Simulation summary

r2SCAN meta-GGA gives CoTi<sub>2</sub>Zr (space group Cmcm) an electron occupation of the 4d subshell per zirconium atom of 3.2, a centroid of the occupied Zr 4d PDOS (E<sub>F</sub> = 0) of -1.65 eV, an electron occupation of the 3d subshell per titanium atom of 2.9, a centroid of the occupied Ti 3d PDOS (E<sub>F</sub> = 0) of -1.62 eV, an electron occupation of the 3d subshell per cobalt atom of 7.9 and a centroid of the occupied Co 3d PDOS (E<sub>F</sub> = 0) of -2.15 eV.
r2SCAN meta-GGA predicts that InNi<sub>2</sub>Ho<sub>2</sub> (space group Cmmm) has an electron occupation of the 5d subshell per holmium atom of 2.2, a centroid of the occupied Ho 5d PDOS (E<sub>F</sub> = 0) of -2.34 eV, an electron occupation of the 3d subshell per nickel atom of 8.9, a centroid of the occupied Ni 3d PDOS (E<sub>F</sub> = 0) of -1.94 eV, an electron occupation of the 5s subshell per indium atom of 1.2 and a centroid of the occupied In 5s PDOS (E<sub>F</sub> = 0) of -5.76 eV.
r2SCAN+U predicts that NaCaMgCrSi4O12 (space group C2) has an electron occupation of the 3d subshell per chromium atom of 4.0, a mean energy of the filled chromium 3d states measured from the valence band edge of -1.96 eV, an electron occupation of the 3p subshell per silicon atom of 0.9, a mean energy of the filled silicon 3p states measured from the valence band edge of -5.17 eV, an electron occupation of the 2p subshell per oxygen atom of 5.2 and a mean energy of the filled oxygen 2p states measured from the valence band edge of -3.37 eV.
r2SCAN meta-GGA predicts that Nb3Rh2Pt (space group P4/mmm) has an electron occupation of the 4d subshell per niobium atom of 4.2, a centroid of the occupied Nb 4d PDOS (E<sub>F</sub> = 0) of -2.47 eV, an electron occupation of the 4d subshell per rhodium atom of 8.2, a centroid of the occupied Rh 4d PDOS (E<sub>F</sub> = 0) of -3.00 eV, an electron occupation of the 5d subshell per platinum atom of 8.8 and a centroid of the occupied Pt 5d PDOS (E<sub>F</sub> = 0) of -4.11 eV.
r2SCAN meta-GGA gives Al<sub>2</sub>In<sub>5</sub>Sc<sub>4</sub> (space group P2/m) an electron occupation of the 3d subshell per scandium atom of 1.9, a centroid of the occupied Sc 3d PDOS (E<sub>F</sub> = 0) of -1.47 eV, an electron occupation of the 5s subshell per indium atom of 1.1, a centroid of the occupied In 5s PDOS (E<sub>F</sub> = 0) of -5.75 eV, an electron occupation of the 5p subshell per indium atom of 2.2 and a centroid of the occupied In 5p PDOS (E<sub>F</sub> = 0) of -2.78 eV.
r2SCAN meta-GGA predicts that Rh2ZnSn4 (space group R-3m) has an electron occupation of the 4d subshell per rhodium atom of 8.5, a centroid of the occupied Rh 4d PDOS (E<sub>F</sub> = 0) of -2.65 eV, an electron occupation of the 3d subshell per zinc atom of 10, a centroid of the occupied Zn 3d PDOS (E<sub>F</sub> = 0) of -7.45 eV, an electron occupation of the 5s subshell per tin atom of 1.5 and a centroid of the occupied Sn 5s PDOS (E<sub>F</sub> = 0) of -7.53 eV.
r2SCAN meta-GGA predicts that MgSrSbF (space group P4/nmm) has an electron occupation of the 5s subshell per antimony atom of 1.8, a mean energy of the filled antimony 5s states measured from the valence band edge of -8.68 eV, an electron occupation of the 5p subshell per antimony atom of 4.9, a mean energy of the filled antimony 5p states measured from the valence band edge of -1.66 eV, an electron occupation of the 2p subshell per fluorine atom of 5.8 and a mean energy of the filled fluorine 2p states measured from the valence band edge of -5.95 eV.
r2SCAN meta-GGA predicts that CrTlS<sub>2</sub> (space group P2<sub>1</sub>/m) has an electron occupation of the 6s subshell per thallium atom of 1.7, a mean energy of the filled thallium 6s states measured from the valence band edge of -5.03 eV, an electron occupation of the 6p subshell per thallium atom of 1.1, an electron occupation of the 3d subshell per chromium atom of 4.7, a mean energy of the filled chromium 3d states measured from the valence band edge of -2.16 eV and an electron occupation of the 3p subshell per sulfur atom of 4.7.
r2SCAN+rVV10 gives C<sub>3</sub>H<sub>4</sub>Cl<sub>2</sub>N<sub>4</sub>O<sub>4</sub> (space group Cc) an electron occupation of the 2p subshell per nitrogen atom of 2.6, a mean energy of the filled nitrogen 2p states measured from the valence band edge of -5.85 eV, an electron occupation of the 3p subshell per chlorine atom of 4.9 and a mean energy of the filled chlorine 3p states measured from the valence band edge of -3.23 eV.
r2SCAN meta-GGA gives LiScTeS4 (space group Imma) an electron occupation of the 3d subshell per scandium atom of 1.6, an electron occupation of the 5s subshell per tellurium atom of 2.0, a mean energy of the filled tellurium 5s states measured from the valence band edge of -11.37 eV, an electron occupation of the 5p subshell per tellurium atom of 2.9, an electron occupation of the 3p subshell per sulfur atom of 4.8 and a mean energy of the filled sulfur 3p states measured from the valence band edge of -2.63 eV.
r2SCAN meta-GGA gives InNbP<sub>2</sub>O<sub>12</sub>S (space group Cc) an electron occupation of the 5s subshell per indium atom of 0.5, a mean energy of the filled indium 5s states measured from the valence band edge of -7.00 eV, an electron occupation of the 5p subshell per indium atom of 0.8, a mean energy of the filled indium 5p states measured from the valence band edge of -5.19 eV, an electron occupation of the 4d subshell per niobium atom of 2.5 and a mean energy of the filled niobium 4d states measured from the valence band edge of -4.82 eV.
r2SCAN meta-GGA gives NiAuF (space group Cmc21) an electron occupation of the 3d subshell per nickel atom of 8.4, a centroid of the occupied Ni 3d PDOS (E<sub>F</sub> = 0) of -2.75 eV, an electron occupation of the 5d subshell per gold atom of 9.7, a centroid of the occupied Au 5d PDOS (E<sub>F</sub> = 0) of -4.28 eV, an electron occupation of the 2p subshell per fluorine atom of 5.7 and a centroid of the occupied F 2p PDOS (E<sub>F</sub> = 0) of -6.34 eV.
r2SCAN+U predicts that CaLaFe2O6 (space group P21/m) has an electron occupation of the 5d subshell per lanthanum atom of 1.2, a centroid of the occupied La 5d PDOS (E<sub>F</sub> = 0) of -3.37 eV, an electron occupation of the 4f subshell per lanthanum atom of 0.2, a centroid of the occupied La 4f PDOS (E<sub>F</sub> = 0) of -2.42 eV, an electron occupation of the 3d subshell per iron atom of 5.6 and a centroid of the occupied Fe 3d PDOS (E<sub>F</sub> = 0) of -5.99 eV.
r2SCAN+rVV10 gives Pd<sub>3</sub>YSr<sub>2</sub>Sb<sub>4</sub> (space group P-4m2) an electron occupation of the 5p subshell per antimony atom of 3.8 and a centroid of the occupied Sb 5p PDOS (E<sub>F</sub> = 0) of -2.92 eV.
r2SCAN meta-GGA gives Mn<sub>21</sub>Cr<sub>2</sub>C<sub>6</sub> (space group P1) an electron occupation of the 3d subshell per chromium atom of 5.0, a centroid of the occupied Cr 3d PDOS (E<sub>F</sub> = 0) of -2.59 eV, an electron occupation of the 3d subshell per manganese atom of 5.7, a centroid of the occupied Mn 3d PDOS (E<sub>F</sub> = 0) of -2.83 eV, an electron occupation of the 2p subshell per carbon atom of 3.6 and a centroid of the occupied C 2p PDOS (E<sub>F</sub> = 0) of -5.23 eV.
r2SCAN+rVV10 predicts that C<sub>17</sub>H<sub>15</sub>NS (space group P2<sub>1</sub>) has an electron occupation of the 2p subshell per carbon atom of 2.8, a mean energy of the filled carbon 2p states measured from the valence band edge of -4.94 eV, an electron occupation of the 1s subshell per hydrogen atom of 0.7, a mean energy of the filled hydrogen 1s states measured from the valence band edge of -5.64 eV, an electron occupation of the 2p subshell per nitrogen atom of 3.5 and a mean energy of the filled nitrogen 2p states measured from the valence band edge of -3.69 eV.